Within r²SCAN, ordered Ga<sub>0.5</sub>Al<sub>0.5</sub>Cl<sub>2</sub> [P2<sub>1</sub>/c] is found to have an atomic volume of 27.4 Å^3/atom.